Within HSE06, Pt3Al (#140) is found to have an atomic volume of 14.6 Å³/atom.
Within PET-OMat-S (machine-learned potential), ErPdSb (#216) is found to have an atomic volume of 23.5 Å³/atom.